HSE gives a Ga vacancy with added 2 H near the interface of Si3N4 on the polar faces of Al0.25Ga0.75N (within Al₀.₂₅Ga₀.₇₅N at 3.2 Å from interface 1, formed by Si₃N₄ and the metal-polar (0001) surface of Al₀.₂₅Ga₀.₇₅N) (remark: one site in one model; the defect moves or rebonds away from this site; not checked against measurements) a binding energy (positive if bound) relative to 2 separate atoms of interstitial H 5.8 Å into the Al0.25Ga0.75N (Fermi level at the VBM of Al0.25Ga0.75N) of -0.71 eV.